wurtzite AlN with Sc on 33.3% of the cation sites, stress-free, one quasi-random Al32Sc16N48 cell / r2SCAN+rVV10 / ε_⊥(0) relative to c at fixed strain: 9.41 / κ_33 (static, fixed strain): 12.93
wurtzite AlN with Mg on 8.33% of the cation sites and Hf on 8.33% of the cation sites, (0001) film at -3% biaxial strain, one quasi-random Al40Mg4Hf4N48 cell / r2SCAN+rVV10 (remark: not checked against measurements) / ε_⊥(0) relative to c at fixed strain: 8.01 / κ_33 (static, fixed strain): 9.95
wurtzite AlN with Be on 4.17% of the cation sites and Sn on 4.17% of the cation sites, stress-free, one quasi-random Al44Be2Sn2N48 cell / r2SCAN+rVV10 / ε_⊥(0) relative to c at fixed strain: 8.11 / κ_33 (static, fixed strain): 9.52
wurtzite Al0.67Sc0.33N with La on 8.33% of the cation sites, (0001) film at +3% biaxial strain, one quasi-random Al28Sc16La4N48 cell / DFT (LDA) (remark: not checked against measurements) / ε_⊥(0) relative to c at fixed strain: 12.08 / κ_33 (static, fixed strain): 18.92
wurtzite Zn0.67Mg0.33O with Sn on 2.08% of the cation sites and compensating vacancies on 2.08% of the cation sites, stress-free, one quasi-random Zn30Mg16SnO48 cell / r2SCAN+rVV10 (remark: not checked against measurements) / ε_⊥(0) relative to c at fixed strain: 7.40 / κ_33 (static, fixed strain): 9.96
wurtzite-type AlN with zinc substituted on 16.7% and zirconium on 16.7% of the cation sites, film orientation (0001), +2% biaxial strain, Al32Zn8Zr8N48 simulation cell, one quasi-random structure / DFT-PBEsol (remark: not checked against measurements) / ε_⊥(0) relative to c at fixed strain: 11.02 / κ_33 (static, fixed strain): 16.35
P6_3mc AlN, (0001) film, +3% epitaxial strain / DFT-PBEsol (remark: not checked against measurements) / ε_⊥(0) relative to c at fixed strain: 8.83 / κ_33 (static, fixed strain): 10.56
wurtzite AlN with Zn on 8.33% of the cation sites and Ta on 4.17% of the cation sites, stress-free, one quasi-random Al42Zn4Ta2N48 cell / DFT-PBEsol / ε_⊥(0) relative to c at fixed strain: 8.90 / κ_33 (static, fixed strain): 10.67